Calculated properties

r2SCAN gives an In atom (bonded to 6 O; 2.81 Å from the defect) at interstitial H (charge -1; as H on metal; nearest metals In at 1.8 Å, In at 1.9 Å, In at 2.8 Å, Ga at 3.1 Å and In at 3.5 Å) in amorphous InGaZnO_x (In/Ga/Zn molar ratio 5/1/6) (remark: such values missed their lab check, which had only other elements; a learned potential made the glass; usually not the lowest form at this charge; includes a lasting rearrangement of the glass) a quadrupole coupling constant C_Q of ¹¹⁵In of -112 MHz and an asymmetry parameter η of the electric field gradient tensor of 0.23.
HSE06 on r2SCAN geometries gives an In atom (bonded to 5 O at 2.01 to 2.19 Å) in non-crystalline In-Ga oxide of metal composition In:Ga = 3:1 (defect-free quenched configuration #7) (remark: such values missed their lab check, which had only other elements; a learned potential made the glass) a quadrupole coupling constant C_Q of ¹¹⁵In of -93 MHz.
HSE06 on r2SCAN geometries gives an In atom (bonded to 5 O and 1 H; to 6 O without the defect; 2.25 Å from the defect) at an O vacancy holding two H (charge 0; as two H on metals; the missing O was bonded to 4 In; nearest metals In at 2.1 Å, In at 2.2 Å, In at 2.5 Å, In at 2.5 Å and Ga at 3.6 Å) in amorphous InGaZnO_x (In/Ga/Zn molar ratio 3/1/2) (remark: such values missed their lab check, which had only other elements; a learned potential made the glass; the sign means little, as η is near 1) a quadrupole coupling constant C_Q of ¹¹⁵In of -166 MHz.
HSE06 on r2SCAN geometries predicts that an In atom (bonded to 6 O; to 5 O without the defect; 3.57 Å from the defect) at an O vacancy (charge 0; the missing O was bonded to 3 In; nearest metals In at 2.1 Å, In at 2.2 Å, In at 2.8 Å, In at 3.6 Å and In at 3.6 Å) in amorphous InGaZnO_x (In/Ga/Zn molar ratio 10/1/1) (remark: such values missed their lab check, which had only other elements; a learned potential made the glass; it may ionize in a larger cell; includes a lasting rearrangement of the glass) has a quadrupole coupling constant C_Q of ¹¹⁵In of 231 MHz.
HSE06 on r2SCAN geometries gives an In atom (bonded to 6 O; 3.94 Å from the defect) at an O vacancy holding one H (charge -1; as H on metal; the missing O was bonded to 3 In and 1 Zn; nearest metals In at 2.0 Å, Zn at 2.2 Å, In at 2.3 Å, In at 2.3 Å and Ga at 3.0 Å) in amorphous InGaZnO_x (In/Ga/Zn molar ratio 3/1/1) (remark: such values missed their lab check, which had only other elements; a learned potential made the glass; it may ionize in a larger cell; metals trap two of the electrons, and in HSE06 such forms are almost never as stable as charge +1; includes a lasting rearrangement of the glass) a quadrupole coupling constant C_Q of ¹¹⁵In of -165 MHz.
r2SCAN gives an In atom (bonded to 6 O; 3.95 Å from the defect) at interstitial H (charge +1; as a hydroxyl; nearest metals Zn at 2.5 Å, In at 2.6 Å, In at 2.6 Å, In at 3.3 Å and Zn at 3.4 Å) in amorphous InGaZnO_x (In/Ga/Zn molar ratio 4/1/1) (remark: such values missed their lab check, which had only other elements; a learned potential made the glass; the sign means little, as η is near 1) a quadrupole coupling constant C_Q of ¹¹⁵In of -149 MHz and an asymmetry parameter η of the electric field gradient tensor of 0.94.
r2SCAN gives an In atom (bonded to 5 O; 2.65 Å from the defect) at an O vacancy holding one H (charge -1; as H on metal; the missing O was bonded to 1 In, 1 Ga and 2 Zn; nearest metals Zn at 1.6 Å, Ga at 1.7 Å, Zn at 2.0 Å, In at 2.6 Å and Zn at 3.2 Å) in amorphous InGaZnO_x (In/Ga/Zn molar ratio 4/2/3) (remark: such values missed their lab check, which had only other elements; a learned potential made the glass; it may ionize in a larger cell; metals trap two of the electrons, and in HSE06 such forms are almost never as stable as charge +1) a quadrupole coupling constant C_Q of ¹¹⁵In of 191 MHz and an asymmetry parameter η of the electric field gradient tensor of 0.56.
HSE06 on r2SCAN geometries gives an In atom (neighbours O at 2.08, 2.14, 2.22 and 2.33 Å; H at 1.76 Å; nearest metal Ga at 2.88 Å; 1.76 Å from the defect) at interstitial H (charge -1; as H on metal; nearest metals In at 1.8 Å, In at 2.2 Å, Ga at 3.0 Å, Zn at 3.6 Å and In at 3.7 Å) in amorphous InGaZnO_x (In/Ga/Zn molar ratio 3/2/1) (remark: such values missed their lab check, which had only other elements; a learned potential made the glass; usually not the lowest form at this charge; includes a lasting rearrangement of the glass) a quadrupole coupling constant C_Q of ¹¹⁵In of -237 MHz and an asymmetry parameter η of the electric field gradient tensor of 0.89.
LAK on r2SCAN geometries gives an In atom (bonded to 6 O; 3.78 Å from the defect) at an O vacancy with one H 2.9 Å away (charge -1; as H on metal; the missing O was bonded to 1 In and 2 Ga; the metals nearest to the vacant site are Ga at 1.4 Å, Ga at 1.6 Å, In at 2.2 Å, Ga at 2.8 Å and Ga at 3.5 Å) in amorphous In-Ga-Zn oxide (In:Ga:Zn = 2:3:1) (remark: such values missed their lab check, which had only other elements; a learned potential made the glass; metals trap two of the electrons, and in HSE06 such forms are almost never as stable as charge +1) a quadrupole coupling constant C_Q of ¹¹⁵In of -220 MHz.
HSE06 on r2SCAN geometries predicts that an In atom (with a share of the trapped electrons; neighbours O at 2.08, 2.09 and 2.28 Å; nearest metal Zn at 2.60 Å; 2.93 Å from the defect) at interstitial H (charge -1; as a hydroxyl; nearest metals Zn at 2.4 Å, In at 2.8 Å, In at 2.9 Å, In at 3.0 Å and In at 3.1 Å) in non-crystalline In-Zn oxide of metal composition In:Zn = 2:1 (remark: such values missed their lab check, which had only other elements; a learned potential made the glass; metals trap two of the electrons, and in HSE06 such forms are almost never as stable as charge +1; the sign means little, as η is near 1) has a quadrupole coupling constant C_Q of ¹¹⁵In of 377 MHz and an asymmetry parameter η of the electric field gradient tensor of 0.87.
r2SCAN predicts that an In atom (bonded to 6 O at 2.18 to 2.28 Å) in amorphous InGaZnO_x (In/Ga/Zn molar ratio 1/2/1) (defect-free quenched configuration #6) (remark: such values missed their lab check, which had only other elements; a learned potential made the glass) has a quadrupole coupling constant C_Q of ¹¹⁵In of 150 MHz and an asymmetry parameter η of the electric field gradient tensor of 0.70.
LAK on r2SCAN geometries predicts that an In atom (bonded to 5 O; 3.82 Å from the defect) at an O vacancy holding two H (charge 0; as two H on metals; the missing O was bonded to 1 In, 1 Ga and 2 Zn; nearest metals Zn at 1.9 Å, Zn at 2.0 Å, In at 2.2 Å, Ga at 2.3 Å and Ga at 3.6 Å) in amorphous InGaZnO_x (In/Ga/Zn molar ratio 1/4/1) (remark: such values missed their lab check, which had only other elements; a learned potential made the glass; includes a lasting rearrangement of the glass) has a quadrupole coupling constant C_Q of ¹¹⁵In of 116 MHz.
r2SCAN predicts that an In atom (bonded to 4 O; to 5 O without the defect; 2.69 Å from the defect) at an O vacancy holding two H (charge +2; as one H on metal and a hydroxyl; the missing O was bonded to 3 In and 1 Ga; nearest metals In at 2.0 Å, In at 2.2 Å, Ga at 2.4 Å, In at 2.8 Å and In at 3.8 Å) in non-crystalline In-Ga oxide of metal composition In:Ga = 1:1 (remark: such values missed their lab check, which had only other elements; a learned potential made the glass) has a quadrupole coupling constant C_Q of ¹¹⁵In of 313 MHz and an asymmetry parameter η of the electric field gradient tensor of 0.89.
r2SCAN predicts that an In atom (bonded to 6 O; 3.98 Å from the defect) at an O vacancy (charge +2; the missing O was bonded to 3 In; nearest metals In at 2.3 Å, In at 2.5 Å, In at 3.2 Å, In at 3.6 Å and In at 3.7 Å) in non-crystalline In-Zn oxide of metal composition In:Zn = 5:1 (remark: such values missed their lab check, which had only other elements; a learned potential made the glass; includes a lasting rearrangement of the glass; the sign means little, as η is near 1) has a quadrupole coupling constant C_Q of ¹¹⁵In of 64 MHz and an asymmetry parameter η of the electric field gradient tensor of 0.94.
HSE06 on r2SCAN geometries predicts that an In atom (bonded to 5 O; 3.35 Å from the defect) (the lower in coupling of 2 such) at an O vacancy with one H 4.6 Å away (charge +1; as H on metal; the missing O was bonded to 1 In and 3 Zn; the metals nearest to the vacant site are Zn at 1.9 Å, Zn at 2.3 Å, In at 2.6 Å, Zn at 2.9 Å and Ga at 3.2 Å) in non-crystalline InGaZnO₄ formed by cooling at 270 kelvin per picosecond (remark: such values missed their lab check, which had only other elements; a learned potential made the glass; includes a lasting rearrangement of the glass) has a quadrupole coupling constant C_Q of ¹¹⁵In of -165 MHz.
LAK on r2SCAN geometries gives an In atom (bonded to 4 O; to 5 O without the defect; 2.21 Å from the defect) at an O vacancy (charge +2; the missing O was bonded to 4 In; nearest metals In at 2.2 Å, In at 2.3 Å, In at 2.4 Å, In at 2.8 Å and Zn at 3.2 Å) in amorphous In-Zn oxide (In:Zn = 1:1) (remark: such values missed their lab check, which had only other elements; a learned potential made the glass) a quadrupole coupling constant C_Q of ¹¹⁵In of -283 MHz.
LAK on r2SCAN geometries gives an In atom (bonded to 6 O; to 7 O without the defect; 2.51 Å from the defect) at an O vacancy (charge +2; the missing O was bonded to 4 In; nearest metals In at 1.8 Å, In at 2.3 Å, In at 2.5 Å, In at 2.8 Å and Ga at 3.5 Å) in non-crystalline In-Ga oxide of metal composition In:Ga = 2:1 (remark: such values missed their lab check, which had only other elements; a learned potential made the glass; includes a lasting rearrangement of the glass) a quadrupole coupling constant C_Q of ¹¹⁵In of 151 MHz.
r2SCAN gives an In atom (bonded to 6 O; 3.63 Å from the defect) at interstitial H (charge -1; as a hydroxyl; nearest metals Ga at 2.4 Å, In at 2.5 Å, Ga at 2.7 Å, Zn at 2.7 Å and In at 2.7 Å) in amorphous InGaZnO_x (In/Ga/Zn molar ratio 2/1/1) (remark: such values missed their lab check, which had only other elements; a learned potential made the glass; metals trap two of the electrons, and in HSE06 such forms are almost never as stable as charge +1; includes a lasting rearrangement of the glass) a quadrupole coupling constant C_Q of ¹¹⁵In of 43 MHz and an asymmetry parameter η of the electric field gradient tensor of 0.85.
r2SCAN predicts that an In atom (with a share of the trapped electrons; neighbours O at 2.12, 2.14 and 2.16 Å; nearest metal Ga at 2.74 Å; 1.78 Å from the defect) at an O vacancy (charge 0; the missing O was bonded to 2 In and 1 Ga; nearest metals In at 1.8 Å, Ga at 1.8 Å, In at 2.5 Å, Ga at 3.6 Å and Ga at 3.6 Å) in non-crystalline In-Ga oxide of metal composition In:Ga = 1:2 (remark: such values missed their lab check, which had only other elements; a learned potential made the glass) has a quadrupole coupling constant C_Q of ¹¹⁵In of -267 MHz and an asymmetry parameter η of the electric field gradient tensor of 0.54.
LAK on r2SCAN geometries gives an In atom (bonded to 5 O; 3.16 Å from the defect) at interstitial H (charge +1; as a hydroxyl; nearest metals Zn at 2.4 Å, Zn at 2.5 Å, In at 2.7 Å, In at 2.7 Å and Zn at 3.0 Å) in amorphous In-Zn oxide (In:Zn = 1:2) (remark: such values missed their lab check, which had only other elements; a learned potential made the glass) a quadrupole coupling constant C_Q of ¹¹⁵In of -130 MHz.
HSE06 on r2SCAN geometries predicts that an In atom (neighbours O at 2.07, 2.11, 2.12, 2.22 and 2.52 Å; nearest metal Zn at 3.02 Å; 3.57 Å from the defect) at an O vacancy (charge +2; the missing O was bonded to 3 In and 1 Zn; nearest metals In at 2.1 Å, In at 2.4 Å, In at 2.7 Å, Zn at 2.8 Å and Zn at 3.4 Å) in amorphous InGaZnO_x (In/Ga/Zn molar ratio 2/1/3) (remark: such values missed their lab check, which had only other elements; a learned potential made the glass; includes a lasting rearrangement of the glass) has a quadrupole coupling constant C_Q of ¹¹⁵In of -242 MHz and an asymmetry parameter η of the electric field gradient tensor of 0.62.
r2SCAN predicts that an In atom (bonded to 6 O; 3.52 Å from the defect) at interstitial H (charge +1; as a hydroxyl; nearest metals Ga at 2.5 Å, Ga at 2.5 Å, Ga at 3.3 Å, Zn at 3.4 Å and Ga at 3.5 Å) in amorphous InGaZnO_x (In/Ga/Zn molar ratio 1/3/2) (remark: such values missed their lab check, which had only other elements; a learned potential made the glass) has a quadrupole coupling constant C_Q of ¹¹⁵In of 377 MHz and an asymmetry parameter η of the electric field gradient tensor of 0.33.
LAK on r2SCAN geometries gives an In atom (with a share of the trapped electrons; neighbours O at 2.21, 2.23, 2.26, 2.26 and 2.53 Å; nearest metal In at 3.12 Å; 1.76 Å from the defect) at an O vacancy (charge 0; the missing O was bonded to 4 In; nearest metals In at 1.8 Å, In at 1.9 Å, In at 2.2 Å, In at 2.9 Å and In at 3.5 Å) in a-In₂O₃ (remark: such values missed their lab check, which had only other elements; a learned potential made the glass; it may ionize in a larger cell) a quadrupole coupling constant C_Q of ¹¹⁵In of 145 MHz and an asymmetry parameter η of the electric field gradient tensor of 0.48.
r2SCAN predicts that an In atom (bonded to 6 O; 3.24 Å from the defect) at interstitial H (charge -1; as H on metal; nearest metals Zn at 1.7 Å, In at 1.9 Å, In at 2.8 Å, Zn at 2.8 Å and Zn at 2.9 Å) in non-crystalline In-Zn oxide of metal composition In:Zn = 1:5 (remark: such values missed their lab check, which had only other elements; a learned potential made the glass; usually not the lowest form at this charge) has a quadrupole coupling constant C_Q of ¹¹⁵In of 211 MHz and an asymmetry parameter η of the electric field gradient tensor of 0.48.
HSE06 on r2SCAN geometries gives an In atom (bonded to 6 O; 3.54 Å from the defect) at interstitial H (charge -1; as H on metal; nearest metals Zn at 1.6 Å, Zn at 1.9 Å, Ga at 2.5 Å, Zn at 2.6 Å and Ga at 3.0 Å) in amorphous InGaZnO_x (In/Ga/Zn molar ratio 1/1/2) (remark: such values missed their lab check, which had only other elements; a learned potential made the glass; usually not the lowest form at this charge) a quadrupole coupling constant C_Q of ¹¹⁵In of -164 MHz.
r2SCAN gives an In atom (bonded to 5 O; 3.81 Å from the defect) at an O vacancy with one H 4.2 Å away (charge -1; as H on metal; the missing O was bonded to 1 Ga and 3 Zn; the metals nearest to the vacant site are Zn at 1.4 Å, Zn at 1.4 Å, Zn at 1.6 Å, Zn at 3.4 Å and Zn at 3.4 Å) in amorphous InGaZnO_x (In/Ga/Zn molar ratio 1/3/6) (remark: such values missed their lab check, which had only other elements; a learned potential made the glass; metals trap two of the electrons, and in HSE06 such forms are almost never as stable as charge +1) a quadrupole coupling constant C_Q of ¹¹⁵In of 217 MHz and an asymmetry parameter η of the electric field gradient tensor of 0.68.